First-principles data

According to HSE06 on r2SCAN geometries, an In atom (bonded to 4 O at 2.02 to 2.10 Å) in amorphous InGaZnO₄ with a low mass density of 4.75 g cm⁻³ (defect-free, quenched sample 2) (remark: such values missed their lab check, which had only other elements; a learned potential made the glass) has a ¹¹⁵In quadrupolar coupling constant C_Q of -286 MHz.
At the transition-state theory on optB88-vdW//r2SCAN+rVV10 level, the reaction [C2H3O2]* + MoO2Cl2 → Cl* + [C2H3O2]MoO2Cl at a full inhibitor layer of acetic acid (bound by AcOH + OH* → C2H3O2* + H2O; 3.4 per nm²), less one molecule per cell, on amorphous SiO₂ with 4.1 OH per 100 Å² of surface (1.45 nm² cell, gas at 10 Pa) (remark: not checked against measurements; one patch of a glass that a learned potential made; the slab has a lower form; with estimated vibrations) shows a log10 of the net turnover frequency in s⁻¹ at 250 °C, neglecting competing reactions of -6.5, a log10 of the net turnover frequency in s⁻¹ at 400 °C, neglecting competing reactions of -5.1 and a log10 of the net turnover frequency in s⁻¹ at 550 °C, neglecting competing reactions of -4.3.